DFT results

[one-shot HSE06 on r2SCAN+rVV10 orbitals and geometries] a free-standing (101) film of 8 cation layers cut from tetragonal (P42/nmc) Hf0.5Zr0.5O2, indexed on a 3.6 × 3.6 × 5.2 Å cell, Hf and Zr in alternate planes, in-plane lattice relaxed, with areas as cut, bare (remark: not checked against measurements; the k-mesh can miss a band edge): E_vac − E_CBM(bulk) at the surface with the higher vacuum level = 2.51 eV, EA (bulk band edge, lower-vacuum-level surface) = 2.26 eV
[HSE06 on r2SCAN+rVV10 geometries] free-standing (-101) slab of monoclinic (P21/c) HfO2 with 6 cation layers, bare (remark: not checked against measurements; the k-mesh can miss a band edge): mean electron affinity χ of the two faces, referenced to the bulk conduction band minimum = 1.83 eV